crystal  symmetry  theory  surface energy σ [J m⁻²]
AgZnGaS<sub>3</sub> (31-1) surface  Cm  DFT-r2SCAN  0.55